{"compound": "tetragonal Y3LaO4F4", "space_group": "I4mm", "method": "SCAN+rVV10", "mean electron mass [electron masses]": 1.49}
{"compound": "tetragonal Ga2ZnAuBa", "space_group": "I-4m2", "method": "HSE06", "elastic constant C33 [GPa]": 69.28, "elastic constant C44 [GPa]": 27.55, "Poisson's ratio (Hill average)": 0.312, "longitudinal speed of sound in a polycrystal [km/s]": 3.319, "transverse speed of sound in a polycrystal [km/s]": 1.734, "elastic Debye temperature [K]": 203.5}
{"compound": "keutschite (Cu2AgAsS4)", "method": "MACE-MPA-0 (machine-learned potential)", "lowest optical phonon at the zone centre (negative if imaginary) [cm⁻¹]": 42.41}
{"compound": "cubic BeO2", "space_group": "Pa-3", "method": "HSE06", "computed smallest direct gap [eV]": 7.037}
{"compound": "orthorhombic Au2RaBr6", "space_group": "Immm", "method": "HSE06", "remark": "doubtful: it relaxed to a cell whose proportions differ from the given one's by over 8%", "computed band gap [eV]": 0.00}
{"compound": "α-Hf", "system": "+1% biaxial strain parallel to (10-10), zero out-of-plane strain", "method": "HSE06", "lowest optical phonon at the zone centre (negative if imaginary) [cm⁻¹]": 36.94}
{"compound": "triclinic Ag3CuGe2S4Te2", "space_group": "P1", "method": "r²SCAN", "hole mass (harmonic mean over directions) [m_e]": 0.214, "highest zone-centre vibration of the computed cell [cm⁻¹]": 398.0, "energy of mixing from Ag2GeS2Te and Cu2GeS2Te in the Imm2 structure [meV/atom]": 0.599}
{"compound": "HfCo2Si2", "space_group": "I4/mmm", "method": "PBEsol", "volume [Å³ per atom]": 13.0}
{"compound": "cubic ZnNb3", "space_group": "Pm-3m", "method": "LDA", "energy of formation [eV per atom]": 0.03}
{"compound": "tetragonal KCsH2Cl4", "space_group": "I422", "method": "HSE06+BSE", "binding energy of the lowest direct exciton [eV]": 1.025, "energy of the lowest bright exciton [eV]": 5.504, "refractive index at 589 nm with excitons": 1.746}
{"compound": "monoclinic TiSn2S5Se", "space_group": "Cm", "method": "HLE16", "remark": "doubtful", "mean electron mass [electron masses]": 1.62}
{"compound": "Ag3Au5", "space_group": "Amm2", "method": "r²SCAN", "density of states within about 0.4 eV of the Fermi level [states/eV per atom]": 0.273, "highest zone-centre vibration of the computed cell [cm⁻¹]": 160.2, "energy of mixing from Au and Ag in the P63/mmc structure [meV/atom]": -66.60}
{"compound": "monoclinic Al3Cu2Co", "space_group": "C2/m", "method": "HSE06", "volume [Å³ per atom]": 12.4}
{"compound": "B19 TiPt", "space_group": "Pmma", "system": "+1.5% uniaxial strain along [001]", "method": "HSE06", "remark": "without LO-TO splitting", "top optical phonon [cm⁻¹]": 262}
{"compound": "cubic TiS2", "space_group": "Fd-3m", "system": "[110]–[001] shear strain: +6.75%", "method": "r²SCAN", "remark": "without LO-TO splitting", "top optical phonon [cm⁻¹]": 392}
{"compound": "cubic SnF4", "space_group": "I-43m", "system": "under an applied pressure of 6 GPa", "method": "r²SCAN+D3(BJ)", "remark": "without LO-TO splitting", "top optical phonon [cm⁻¹]": 611}